Computed values

Task: estimate the PBEsol on rescaled r2SCAN geometries (VASP) result for C on Ge's site at the I3 (T2) stacking fault on (0001) in Ge (P63/mmc) (charge 0, relative to its site in the bulk) (remark: not checked against measurements).
Answer: site energy (1.2 Å from the fault's middle, in hexagonal stacking) 0.008 eV, site energy (2.1 Å from the fault's middle, in cubic stacking) -0.028 eV and site energy (4.5 Å from the fault's middle, in cubic stacking) -0.033 eV

Task: estimate the LAK on r2SCAN geometries result for a Ga atom (bonded to 4 O; 3.93 Å from the defect) at interstitial H (charge -1; as H on metal; nearest metals Ga at 1.7 Å, Zn at 1.7 Å, Ga at 3.0 Å, In at 3.3 Å and Ga at 3.4 Å) in amorphous InGaZnO4 (remark: such values missed their lab check; a learned potential made the glass; the structure isn't a minimum in HSE06; usually not the lowest form at this charge).
Answer: quadrupole coupling C_Q of ⁷¹Ga 14.5 MHz

Task: estimate the r2SCAN+rVV10 result for Hf adsorbed on free-standing single-layer 2H-WSe2 (remark: the same atoms are lower as another defect; not checked against measurements).
Answer: formation energy when neutral (from hcp Hf) 4.90 eV

Q: What does harmonic transition-state theory on optB88-vdW//rev-vdW-DF2 give for *Ta(NH)F → *Ta(HF)N on ε-TaN(10-11) (N-terminated) (remark: the same calculation in rev-vdW-DF2 missed its lab check on barriers; no saddle, and the path may rise further)?
A: The log10 of the forward rate constant in s⁻¹ (200 °C) is -19.6, the log10 of the forward rate constant in s⁻¹ (300 °C) is -13.7 and the log10 of the forward rate constant in s⁻¹ (400 °C) is -9.6.

Q: What does rev-vdW-DF2 give for the dissociation of SiH2N(C(CH3)(NCH3))(CH3)* into Me-amd* and SiH2* on Si-terminated CoSi2(111) (Me-amd: N,N'-dimethylacetamidinate) (remark: this method missed its lab check)?
A: The activation barrier from the adsorbed reactant is 0.74 eV.

Q: What does r2SCAN+rVV10 give for the reaction [C6H6N]* + Ru(dmbd)(CO)3 → [C6H6N]Ru(dmbd)(CO)2* + CO (Ru(dmbd)(CO)3 = tricarbonyl(2,3-dimethylbutadiene)ruthenium) at a full inhibitor layer of aniline (bound by aniline → C6H6N* + ½ H2; 1.9 per nm²) on clean Ru(0001) (simulation cell cross-section 1.57 nm²) (remark: not checked against measurements)?
A: The reaction energy (from the separated reactants to the adsorbed products) is -1.89 eV and the reaction energy (from the separated reactants to the separated products) is 0.29 eV.

Q: What does optB88-vdW//r2SCAN+rVV10 give for the reaction HfCl4 → HfCl3* + Cl* on dried amorphous SiO2 surface exposing strained Si sites (free OH density 1.4 nm⁻²) (simulation cell cross-section 1.45 nm²) (remark: not checked against measurements; one patch of a glass that a learned potential made; other bonds change too; the slab has a lower form)?
A: The reaction energy (from the separated reactants to the adsorbed products) is -2.28 eV.

Q: What does HSE give for an O vacancy near the interface of amorphous Al2O3 on amorphous InGa3Zn2O8 (4.2 Å into the amorphous Al2O3 from interface 1, at a site bonded to 4 Al) (remark: one site in one model; one charge is only metastable; a lower structure may be missing; this method missed its lab check; includes rebonding)?
A: The mass-weighted displacement ΔQ between the charge states (+2/0) is 14.5 amu^½ Å.

Q: What does r2SCAN+rVV10 give for a free-standing (011) film of 8 cation layers cut from polar orthorhombic (Pca21) HfO2 (polar axis c, 1×2 cell, with 1 × (O²⁻ added on the positive face and O²⁻ taken off on the negative face) per 74 Å² cell) (remark: not checked against measurements; the k-mesh can miss a band edge)?
A: The ionisation energy (polarization's positive face) is 5.58 eV, the ionisation energy (polarization's negative face) is 5.81 eV, the electron affinity (polarization's positive face) is 2.22 eV, the electron affinity (polarization's negative face) is 2.44 eV and the calculated band gap (counting any surface states) is 3.4 eV.

Q: What does r²SCAN give for an O atom (bonded to 3 In and 1 Zn; 3.21 Å from the defect) at an O vacancy holding two H (charge 0; as two H on metals; the missing O was bonded to 3 In and 1 Zn; nearest metals In at 2.1 Å, Zn at 2.3 Å, In at 2.5 Å, In at 2.6 Å and Zn at 3.4 Å) in amorphous 1:1:2 indium-gallium-zinc oxide (remark: not checked against measurements; a learned potential made the glass; includes a lasting rearrangement of the glass; with the core hole its sign may differ)?
A: The initial-state O 1s binding-energy shift (relative to its element's mean in the defect-free film) is 0.71 eV and the initial-state O 1s binding-energy shift (relative to the same atom without the defect) is 0.38 eV.

Q: What does ωB97M-V/C-PCM//B3LYP-D4 give for aqueous B-O scission with the HF/H3O⁺ pair as the etchant (B(OH)2-OB(OH)2 cluster for B2O3) (associative reaction path, 1 M etchant as a preformed complex, 3 added explicit waters) (remark: this method missed its lab check; in ωB97M-V/SMD it lies below a neighboring minimum, so is no barrier from that side)?
A: The Gibbs energy of the second transition state relative to the separated reactants (2 H transfers, 25 °C) is 25.5 kJ/mol.

Q: What does PBE0-D3(BJ)//ωB97X-D3(BJ) give for the gas-phase reaction Al(CH3CH(CH3)O)(CH3)2 + Si(OH)(NH2)3 → Al(CH3CH(CH3)O)(OSi(NH2)3)(CH3) + CH4 (second reactant: a molecular model of a silanol on nitride; surface modeled: silicon nitride) (remark: not checked against measurements; the new group bends back onto the metal, which a surface may not allow)?
A: The reaction enthalpy at 298 K is -204.5 kJ/mol.

Task: estimate the PBEsol on r2SCAN geometries result for tungsten replacing gold at the intrinsic stacking fault on the (111) plane in gold (Fm-3m) (remark: not checked against measurements; this method finds another magnetic state).
Answer: segregation energy (on the site nearest the fault plane, negative if bound) 0.105 eV and segregation energy (on the lowest site near the fault, negative if bound) 0.002 eV

Q: What does HISS give for a C dangling bond (backed by three Si, a C adatom over a second-layer C) with added H near the interface of SiO2 on the polar faces of 4H-SiC (0.4 Å into the amorphous SiO2 from interface 1, the Si face (0001) of 4H-SiC against SiO2) (remark: one site in one model; a lower structure may be missing; the defect moves or rebonds away from this site; the same calculation in HSE06 missed its lab check)?
A: The transition level above valence band of 4H-SiC (+2/0) is 0.85 eV.

Task: estimate the LAK on r2SCAN geometries result for a Ga atom (bonded to 4 O; 3.98 Å from the defect) at an O vacancy holding one H (charge +1; as H on metal; the missing O was bonded to 2 In and 1 Ga; nearest metals Ga at 1.7 Å, In at 2.1 Å, In at 2.8 Å, Ga at 3.1 Å and Ga at 3.2 Å) in non-crystalline In-Ga oxide of metal composition In:Ga = 1:1 (remark: such values missed their lab check; a learned potential made the glass).
Answer: quadrupole coupling C_Q of ⁷¹Ga -9.4 MHz

Task: estimate the r2SCAN+rVV10 result for the reaction Sn* + 4 F* + 3 SiCl4(g) → Sn vacancy + SnFCl3(g) + 3 SiFCl3(g) at a top Sn atom (originally bonded to 6 F) on SnF4 surface with (001) orientation (1.65 nm^2 surface supercell) (remark: this method missed its lab check on which materials etch).
Answer: overall reaction energy per atom removed 1.80 eV

Task: estimate the rev-vdW-DF2 result for CH3CH(CH)NC(CH3)NCH(CH2)CH3 adsorbed on Co(0001).
Answer: net Bader charge on the adsorbate -1.28 e, work function change on adsorption (one adsorbate per 1.33 nm²) -1.29 eV and highest harmonic wavenumber of the adsorbate 3080 cm-1

Q: What does rev-vdW-DF2 give for the surface reaction MoOCl3_ads → MoCl3_ads + O_ads on single-crystal Mo(110) (remark: this method puts whole depositions too far uphill)?
A: The reaction energy (each species adsorbed separately) is 0.12 eV.

Q: What does GGA-PBEsol give for one adsorbed Rh atom at a B-type step (triangular microfacet) of Rh(111) with an alternating Rh–In step edge (remark: the same calculation in r2SCAN+rVV10 missed its lab check on metal adatoms; the added element's arrangement is assumed; one such structure, met by chance)?
A: The adsorption energy from the free atom, once it has entered or rearranged the surface is -6.481 eV.

Task: estimate the transition-state theory on optB88-vdW//r2SCAN+rVV10 result for the reaction HfCp(NMe2)3 → C11H22HfN3* + H* (by C-H scission; HfCp(NMe2)3 = (cyclopentadienyl)tris(dimethylamido)hafnium) at a full inhibitor layer of trimethylamine (bound by NMe3 → C3H8N* + ½ H2; 3.4 per nm²), less one molecule per cell, on clean W(110) (1.48 nm² slab cell, gas phase at 10 Pa) (remark: not checked against measurements; assumes that the H is carried off; with estimated vibrations).
Answer: log10 of the net rate per site in s⁻¹, ignoring competing reactions (150 °C) -4.0, log10 of the net rate per site in s⁻¹, ignoring competing reactions (250 °C) -4.6 and log10 of the net rate per site in s⁻¹, ignoring competing reactions (350 °C) -5.0

Task: estimate the HSE result for an In vacancy defect in bixbyite diindium trioxide (Ia-3) (charge +1, spin 1, on the In site with 6 O at a mean 2.19 Å, about C1 symmetry, nucleus: In with 6 O at 2.13 to 2.20 Å, 2.17 Å from the atom with the most spin) (remark: a lower, rearranged state exists; the state is in doubt; the isotropic part lacks core polarization).
Answer: isotropic ¹¹⁵In hyperfine coupling a -59.9 MHz and axial ¹¹⁵In hyperfine coupling b (A∥ = a + 2b) 0.46 MHz

Q: What does r²SCAN give for the polar Pca2₁ phase of ZrO2 with 6.25 cat.% Ti (Zr30Ti2O64 SQS (one configuration), (001) film strained biaxially by -2%, collective polarization reversal, anions crossing the cation planes, Pbcm-mediated) (remark: not checked against measurements)?
A: The switching barrier is 113.0 meV per formula unit, the energy of the reversed state relative to the start, with the dopants left in place is 0.1 meV per formula unit and the spontaneous polarization (half the charge switched along c) is 65.8 μC/cm².

Q: What does r2SCAN+rVV10//rev-vdW-DF2 give for the reaction Mo(OH)* + H* → Mo* + H2O* on Mo/Si-terminated tetragonal MoSi2(110) (remark: this method puts whole depositions too far uphill)?
A: The reaction energy (each species adsorbed separately) is 1.01 eV.

Q: What does r²SCAN give for fcc Cu bicrystal with an asymmetric 52.2° Σ75 boundary (3 -4 0)∥(2 -11 10) and interstitial F at the boundary (site ranked 33 of 62 by stability with a machine-learned interatomic potential (1 = most stable), 1.04 solute atoms/nm²) (remark: not checked against measurements; the solute changed the boundary's structure)?
A: The segregation energy from its most stable site in bulk Cu (negative if bound) is -0.65 eV.

Q: What does GGA-PBEsol give for a freestanding (110) thin film (t = 0.8 nm) of cobalt monoaluminide (Pm-3m) (4 layers of atoms, upper face decorated with ordered fluorine adatoms at an areal density of 8.9 nm⁻²) (remark: this method missed its lab check on elements' work functions)?
A: The work function (mean of the top and bottom faces) is 5.01 eV.

Task: estimate the ωB97M-V//PBE0-D3(BJ) result for the gas-phase reaction Ge(hmds)2 + NH3 → Ge(NH2)(hmds) + SiMe3(NHSiMe3) (hmds: bis(trimethylsilyl)amido) (remark: not checked against measurements).
Answer: reaction enthalpy at 298 K -8.7 kJ/mol, Gibbs energy of reaction at 298 K and 1 bar -33 kJ/mol, Gibbs energy of reaction at 500 K and 1 bar -50 kJ/mol and Gibbs energy of reaction at 700 K and 1 bar -68 kJ/mol

Q: What does ωB97M-V/SMD//B3LYP-D4 with no outer waters give for [YCl(H2O)7]²⁺ dissolved in water (dodecahedral, S = 0)?
A: The HOMO energy is -10.303 eV, the LUMO energy (may be a diffuse state) is 0.295 eV, the continuum solvation energy is -944.8 kJ/mol and the dipole moment (about the center of mass) is 11.72 D.

Q: What does HSE give for Gd,Ta-codoped polar orthorhombic HfO2 (Pca2₁) with 3.12% Gd and 3.12% Ta on the cation sites (0 GPa, Hf30GdTaO64 quasirandom supercell, single configuration)?
A: The mean static permittivity (at fixed strain) is 21.3, the static permittivity along the long axis a (at fixed strain) is 18.8, the static permittivity along b (at fixed strain) is 23.2 and the static permittivity along the polar axis c (at fixed strain) is 22.0.

Task: estimate the r2SCAN (VASP) result for the P vacancy at the intrinsic stacking fault on (111) in indium monophosphide (F-43m) (net charge +1 e) (remark: not checked against measurements; the reference site may not be converged; a lower structure may be missing; uncertain by about 0.005 eV from the potential step across the fault).
Answer: segregation energy (on the site nearest the fault plane, negative if bound, from the side of the polar fault on which the guest's energy is lower) -0.070 eV

Q: What does B3LYP-D4/C-PCM with 12 explicit outer waters give for aqueous [Ni(C3H4N2)(OH)(H2O)4]⁺ (octahedral, triplet, ligand bound by 1 ring N, protonated at ring N; ligand, in any protonation state: pyrazole)?
A: The mean bond length from Ni to the ligand's ring N is 2.079 Å, the mean bond length from Ni to hydroxide is 2.043 Å, the mean bond length from Ni to water is 2.144 Å, the number of hydrogen bonds donated to the outer waters is 10 and the number of hydrogen bonds accepted from the outer waters is 5.

Q: What does LAK on r2SCAN geometries give for an O atom (bonded to 1 In, 1 Ga and 1 Zn; 3.93 Å from the defect) at an O vacancy holding two H (charge +2; as one H on metal and a hydroxyl; the missing O was bonded to 1 In and 2 Ga; nearest metals Ga at 2.0 Å, In at 2.0 Å, Ga at 2.5 Å, Zn at 3.5 Å and Ga at 3.5 Å) in amorphous 2:3:1 indium-gallium-zinc oxide (remark: such values missed their lab check; a learned potential made the glass)?
A: The quadrupole coupling C_Q of ¹⁷O is 5.63 MHz.

Task: estimate the r2SCAN+rVV10 result for the reaction MoCl5 → MoCl4* + Cl* at a full inhibitor layer of acetic acid (bound by AcOH + OH* → C2H3O2* + H2O; 5.4 per nm²) on amorphous Al2O3 with 7.2 OH per nm² (1.11 nm² cell) (remark: not checked against measurements; from a constrained structure, not a true saddle; one patch of a glass that a learned potential made; the reference layer relaxed to a lower form; the slab has a lower form).
Answer: transition-state energy (relative to the separated reactants) 2.63 eV, activation barrier (from the adsorbed state) 3.92 eV and shift of the transition-state energy by the inhibitor (inhibited less uninhibited surface, each at its best site) 4.39 eV